First-principles data

DD-PBE0 on HSE06 geometries predicts that W on Hf's site in monoclinic HfO2 (space group P21/c) (charge -2, spin 1, about C1 symmetry, nucleus: W with 6 O at 2.03 to 2.36 Å, part of the defect and with the most spin) (remark: transition-metal guests' couplings missed their lab check; this charge is never the stable one; much of the isotropic part may be the PAW potential's error; the PAW potential made test molecules' isotropic parts too large; the orbital term is left out, and may be large; the isotropic part lacks core polarization) has an isotropic component of the ¹⁸³W hyperfine interaction of -172 MHz.

PBEsol on HSE06 geometries gives a W(In)-V(In) pair in InGaZnO4 (space group P2/m) (Ga and Zn ordered in rows, charge +2, spin 1, on the In site with 6 O at a mean 2.19 Å and the In site with 6 O at a mean 2.19 Å, about C2 symmetry, nucleus: W with 6 O at 1.80 to 2.07 Å, part of the defect, 5.2 Å from the atom with the most spin) (remark: transition-metal guests' couplings missed their lab check; the PAW potential made test molecules' isotropic parts too large; the isotropic part lacks core polarization) an isotropic component of the ¹⁸³W hyperfine interaction of -0.03 MHz.